Calculated properties

crystal	symmetry	system	theory	volume [Å³/atom]
Cd3 S3 Se2 Zn2	Cm	+1.5% uniaxial strain along [001]	r2SCAN	24.3
Al3 C4 Hf1 Nb1	P-6m2	-	PET-OMat-S (machine-learned potential)	11.6